First-principles data

1. monoclinic potassium plumbate (C2/m, #12): r2SCAN reaction energy for O₂ evolution 2.59 eV per molecule, first-stage gravimetric O₂ release capacity 3.2 %
2. NaRa2CuO4 (I4/mmm): r2SCAN reaction energy for O₂ evolution 3.34 eV per molecule, first-stage gravimetric O₂ release capacity 1.3 %
3. orthorhombic CsAgO₂ (Cmcm, #63): r2SCAN reaction energy for O₂ evolution 0.84 eV per molecule, first-stage gravimetric O₂ release capacity 5.9 %
4. monoclinic Ba₂V₃O₉ (P2₁, #4), species: O2: r²SCAN+rVV10 reaction energy for O₂ evolution 4.75 eV per molecule, first-stage gravimetric O₂ release capacity 2.0 %
5. NaBa2CuO4 (I4/mmm): r2SCAN reaction energy for O₂ evolution 3.53 eV per molecule, first-stage gravimetric O₂ release capacity 3.8 %
6. trigonal RbLiCrO₄ (P31c, #159): r²SCAN+U reaction energy for O₂ evolution 2.39 eV per molecule, first-stage gravimetric O₂ release capacity 3.8 %
7. Ba2GdBiO6 (Fm-3m): r2SCAN (remark: the crystal is unstable) reaction energy for O₂ evolution 3.61 eV per molecule
8. rhombohedral perovskite LaNiO₃: r2SCAN reaction energy for O₂ evolution 3.54 eV per molecule, first-stage gravimetric O₂ release capacity 3.3 %
9. rhombohedral Li₂NiIO₆ (R3, #146): r²SCAN+U (remark: the crystal is unstable) reaction energy for O₂ evolution -0.39 eV per molecule
10. AuPO4 (C2/c): r2SCAN reaction energy for O₂ evolution 1.60 eV per molecule, first-stage gravimetric O₂ release capacity 8.2 %
11. chromatite (calcium chromate): a search for the first decomposition (r²SCAN), in part estimated by learned potentials reaction energy for O₂ evolution 3.26 eV per molecule, first-stage gravimetric O₂ release capacity 15.4 %
12. LiAgO2 (C2/m): r2SCAN (remark: the crystal is unstable) reaction energy for O₂ evolution -0.92 eV per molecule
13. Sr2CrSbO6 (C2/m): r2SCAN reaction energy for O₂ evolution 5.91 eV per molecule, first-stage gravimetric O₂ release capacity 7.9 %
14. Cs2RbMnO4 (P21/m): r²SCAN+U (remark: the crystal is unstable) reaction energy for O₂ evolution 5.70 eV per molecule
15. monoclinic lithium nickelate (C2/m, #12): r²SCAN+U (remark: the crystal is unstable) reaction energy for O₂ evolution 2.02 eV per molecule
16. NaGdAg6O8 (Pm-3): r2SCAN (remark: the crystal is unstable) reaction energy for O₂ evolution 0.13 eV per molecule
17. LiSr2OsO6 (I4/m): r2SCAN reaction energy for O₂ evolution 3.05 eV per molecule, first-stage gravimetric O₂ release capacity 2.7 %
18. monoclinic Rb₂Li₂PbO₄ (C2/m, #12): r2SCAN reaction energy for O₂ evolution 2.64 eV per molecule, first-stage gravimetric O₂ release capacity 2.3 %
19. orthorhombic dicalcium ferrite (Ima2, #46), species: O2: r2SCAN reaction energy for O₂ evolution 5.95 eV per molecule, first-stage gravimetric O₂ release capacity 17.7 %
20. monoclinic Rb₂KCrO₄ (P2₁, #4): r²SCAN+U (remark: the crystal is unstable) reaction energy for O₂ evolution 6.22 eV per molecule
21. monoclinic Ca₂Fe₃O₈ (C2, #5), species: O2, start: crystal: r2SCAN (remark: the crystal is unstable) reaction energy for O₂ evolution -0.28 eV per molecule